Simulation summary

Crystal, Space group, Method, Result
C2H3Cl3GaN, #62, r²SCAN+rVV10, electron effective mass along [010] 0.83 m0; electron effective mass m_e* along the c direction 1.2 m0; electron effective mass along the a axis 1.5 m0
CePd2In, P63/mmc, r2SCAN, volume scaling exponent of the magnetic moment 1.16; bulk modulus 87.6 GPa
francium sodium gadolinium fluoride (Fr2NaGdF6), #225, r2SCAN, volume per atom 19 A^3/atom
La-Pt-Cu-Zn compound LaPt2CuZn, #119, r2SCAN, single-crystal elastic constant C11 152 GPa; single-crystal elastic constant C12 87.5 GPa; single-crystal elastic constant C13 117 GPa; single-crystal elastic constant C33 167 GPa; single-crystal elastic constant C44 23.7 GPa; single-crystal elastic constant C66 21.8 GPa
B32 lithium aluminide, -, r2SCAN, Drude plasma energy ħΩ_p 2.64 eV; Fermi velocity v_F (rms) 4.96 ×10⁵ m/s; figure of merit ρ_0λ 41.5 ×10⁻¹⁶ Ω m²
Y-Fe-Ga compound Y4FeGa, #2, r2SCAN, ΔE_f -0.2 eV per atom
lanthanum iridium tin antimonide (LaIr2SnSb), #129, HSE06, calculated E_g (with SOC) 0.00 eV
C9H24Cl2N2O, P-1, r²SCAN+rVV10, DOS effective mass m_d* of the conduction band 1.6 m0; effective conduction band density of states (300 K) 5e+19 per cm³; ΔE to next CB 0.47 eV; hole mass 15 m0; hole density-of-states effective mass 14 m0; effective density of states in the valence band at 300 K 1.3e+21 per cm³
Y2HfO5, C2/c, r²SCAN shifted to the HSE06 gap, refractive index at 589 nm normal to the ab plane 1.92; index of refraction for a-polarized light (589 nm) 1.96; n_b(589 nm) 1.99
Ba2ClCsS4Sn, #140, r²SCAN+rVV10 shifted to the HSE06 gap, refractive index extrapolated to infinite wavelength 2.09; optical dielectric constant 4.39; n(589 nm) 2.17; optical anisotropy Δn in the long-wavelength limit 0.090; birefringence at a wavelength of 589 nm 0.109; Abbe number V_d 19
As2Pd8Se, #12, r2SCAN, optical reflectivity R at 450 nm 48 %; optical reflectivity R at 550 nm 49 %; optical reflectivity R at 633 nm 53 %; optical reflectivity R at 650 nm 55 %
B6ClNa3O10, #19, r2SCAN, single-crystal elastic constant C44 26.8 GPa; single-crystal elastic constant C55 31.6 GPa; single-crystal elastic constant C66 37.4 GPa
silver zinc gallium oxide (AgZn2GaO4), #121, GW (G0W0@r²SCAN), Z(VBM) 0.73; quasiparticle weight at the conduction band minimum 0.80
Y-Cu-Zn compound Y2CuZn3, #25, r2SCAN, Drude plasma energy ħΩ_p 4.87 eV; Fermi velocity v_F (rms) 5.01 ×10⁵ m/s; figure of merit ρ_0λ 11.4 ×10⁻¹⁶ Ω m²; plasma frequency along the direction where it is lowest 4.48 eV; largest principal value of ω_p 5.58 eV; best-axis ρλ 8.43 ×10⁻¹⁶ Ω m²
cadmium zinc sulfide (CdZnS2), #8, r2SCAN, electron effective mass in a direction tilted 20 degrees from the c axis 0.18 m0; electron mass transverse to that direction 0.19 m0
yttrium iron boride (YFe2B2), #139, r2SCAN, minimum iron–boron bond distance d_min 2.08 Å; minimum yttrium–boron bond distance d_min 2.78 Å